Computed values

compound & space group & method & ρλ along the worst axis [×10⁻¹⁶ Ω m²] \\
\hline
La2Au2In & P4/mbm & DFT (r2SCAN) & 20.0 \\
CaY3Rh8 & R3m & DFT (r2SCAN) & 15.6 \\
Sr2MgRh4As3 & P-4m2 & DFT (r2SCAN) & 21.0 \\
Y2Mg3Pt4 & P21/c & DFT (r2SCAN) & 25.2 \\